First-principles data

1. Sc2AlBiO6 (R3), (0001)-plane biaxial strain: +2%, cell clamped out of plane: HSEsol theoretical E_gap 3.85 eV
2. Li2FeNi3O8 (R-3m), +1.5% axial strain in the [0001] direction: DFT (PBEsol) (remark: doubtful) cell length a 5.641 angstrom, unit cell dimension c 13.99 angstrom, density ρ 4.832 g/cm3, mean nearest-neighbour distance 1.898 angstrom, minimum distance from Li to its nearest neighbors 1.934 angstrom, longest Li–neighbour distance in the first coordination sphere 1.945 angstrom